{"formula": "BaNb2O4", "sg": "Pbcm", "xc": "DFT (r2SCAN)", "magnetization M [μB per atom]": 0.00}